Calculated properties

| Formula | Space group | System | Method | Remark | Result |
|---|---|---|---|---|---|
| Na2CdSnS4 | I-4 | Ca atom occupying a Na lattice site (CaNa) (site 2 of 2), substituted fraction x = 1/8 | r²SCAN | - | a-axis lattice constant 6.379 Å; cell length c 10.69 Å; doped-site bond distance d_avg, averaged over the 4 nearest neighbours 2.767 Å; volumetric strain based on volume per atom 1.776 % |
| Mg2ZnSi | Amm2 | (010) surface, 5.8 Å film | MS-PBEl | doubtful: it includes the strain energy of another functional's geometry | surface energy σ 0.94 J/m^2 |
| ordered PbS0.5Se0.5 | Pmmm | Br atom occupying a S lattice site (BrS) (site 1 of 2), substituted fraction x = 1/6 | HSE06 | - | calculated HOMO-LUMO gap 0.000 eV |
| VTeI | P2_1/m | sheet, 1 monolayer | rev-vdW-DF2 | - | formation enthalpy -0.45 eV per atom |
| BaLaNO | R3m | Gd atom occupying a La lattice site (GdLa), substituted fraction x = 1/7 | HSE06 | - | calculated largest gap near E_F 1.917 eV; calculated HOMO-LUMO gap 1.917 eV; total magnetization of the cell 7 μB; maximum spin magnetic moment on a single atom 6.865 μB |
| HfZr2V2N5 | R-3m | neutral Hf vacancy, 40-atom cell | r²SCAN | - | density of electronic states g(E) within roughly 0.4 eV on either side of the Fermi level 0.416 states/eV per atom; spin polarization near the Fermi level 34.73 %; total magnetization of the cell 8.518 μB; maximum spin magnetic moment on a single atom 1.476 μB |
| Y4SnBi2 | I-42d | neutral Y interstitial, 28-atom cell | HSE06 | - | density of electronic states g(E) within roughly 0.4 eV on either side of the Fermi level 0.738 states/eV per atom |
| CdI2 | R-3m | sheet, 1 layer | rVV10 | - | hole conductivity effective mass (directional harmonic mean) 1.967 m_e |
| Mg2Zn4Se4TeS | Cm | - | HSE06 | - | calculated bandgap 2.50 eV |
| Nb3N2 | R-3c | - | PBEsol | - | C33 446.6 GPa; C44 146.3 GPa; VRH Poisson's ratio 0.297; polycrystalline longitudinal sound velocity 7.560 km/s; aggregate shear-wave velocity V_S 4.060 km/s; elastic-constant Debye temperature T_D 586.6 K |
| Ba2Zn2GeSi | P-6m2 | - | PBEsol | - | volume 26.4 Å³ per atom |
| CrCo8 | I4/mmm | Mn atom occupying a Co lattice site (MnCo) (next to 11 Co and 1 Cr), substituted fraction x = 1/24 | PBEsol | doubtful | density of electronic states g(E) within roughly 0.4 eV on either side of the Fermi level 1.326 states/eV per atom; spin polarization near the Fermi level -36.75 %; total magnetization of the cell 26.06 μB; maximum spin magnetic moment on a single atom 1.969 μB |